DFT results

With PBEsol ΔSCF on r2SCAN+rVV10 geometries, we obtain for an Al atom (in C4H10AlO; bonded to O and C, and to 3 O of the surface) of the adsorbed product of the step O-H* + AlMe2(OiPr) → O-AlMe(OiPr)* + CH4 on hydroxylated α-Al2O3(0001) surface with 15.3 bridging OH groups per nm² (adsorbed at a surface density of 0.73 × 10¹⁴ per cm²) (remark: its lab check passed, but had no case like this; the product may have lower forms) a core-level Al 2p3/2 binding-energy shift (relative to the substrate's own line) of 0.09 eV.

Calculations on a surface Al atom (bonded to F and 3 N; 1.7 Å below the adsorbate-free surface's top heavy atom; one of 5 alike) beside intact adsorbed SiH2Cl2 on AlN(0001) slab with three F adatoms per four first-layer Al atoms (adsorbed at a surface density of 1.00 × 10¹⁴ per cm²) with r2SCAN ΔSCF on r2SCAN+rVV10 geometries (remark: its lab check passed, but had no case like this; the slab has an unscreened polarization field; the slab's own field lowers the top's lines by roughly 0.55 eV against the substrate's; at best metastable, as a reacted form is lower; a bond of the surface opens) yield a core-level Al 2p3/2 binding-energy shift (relative to the substrate's own line) of -0.37 eV and an initial-state part of the Al 2p3/2 shift (relative to the substrate's own line) of -0.80 eV.